First-principles data

formula  symmetry  functional  theoretical energy gap [eV]
KGdTe2O8  Cmcm  DFT-HSE06  3.41
RbMoCl6  C2/c  DFT-HSE06  1.23
Sr(AsF$_{6}$)F  P-1  DFT-HSE06  6.98
In8GaBi2  C2/m  DFT-r2SCAN  0.00
barium cerium uranium oxide (Ba$_{2}$CeUO$_{6}$)  C2/m  r²SCAN+U  1.08
Ba2CdPoO6  Fm-3m  DFT-HSE06  0.89
Pd2AgAu  Imma  DFT-HSE06  0.00
strontium vanadium fluoride (SrVF$_{5}$)  P2$_{1}$/c  r²SCAN+U  1.82
C$_{8}$H$_{20}$AlN$_{3}$  P-1  DFT-HSE06  5.51
magnesium cadmium manganese fluoride (MgCdMnF$_{6}$)  P-31c  DFT-HSE06  4.38
C$_{11}$H$_{15}$N$_{3}$O$_{5}$  P-1  DFT-HSE06  4.35
CrFe11Si4  R-3m  DFT-HSE06  0.00
BaYMn4P4  P4/mmm  DFT-HSE06  0.00
yttrium platinum germanide (Y$_{2}$Pt$_{6}$Ge)  C2/m  DFT-r2SCAN  0.00
SrAuTeO$_{6}$  C2  DFT-HSE06  2.00
ordered Cs$_{0.5}$K$_{0.5}$CoBr$_{4}$  P-1  r²SCAN+U+rVV10  1.30